Calculated properties

formula	symmetry	method	net magnetization [μB/atom]
La-Au-In compound La4AuIn	No. 123	PBEsol	0.00
BiCu4O12TlW2	No. 19	r²SCAN+U	0.00
La5Bi2O12 (lanthanum bismuth oxide)	No. 12	r2SCAN	0.00
GeP	R-3m	r2SCAN	0.00
FeNiB2 (iron nickel boride)	No. 38	r2SCAN	0.00
Mn3Si (manganese silicide)	No. 139	r2SCAN	0.27
Ba4FeO12Sb2Sr	No. 139	r²SCAN+U	0.00
cristobalite-type AsBO4	No. 82	HSE06	0.00
BaCaLa2O2F6	R3m	r2SCAN	0.00
CeTiN2 (cerium titanium nitride)	No. 166	r2SCAN	0.00
BK3O13V4	No. 143	HSEsol	0.00
Na-Cd-In compound NaCd12In	No. 174	r2SCAN	0.00